First-principles data

NaCu3ZrTeSeS2 in Cm, no. 8 | LDA (remark: doubtful: the cell and its end members may not have kept one structure) | energy of mixing ΔE_mix (reference states: NaCu3ZrSe2S2 and NaCu3ZrTe2S2, both in space group Cmm2) -13.90 meV atom⁻¹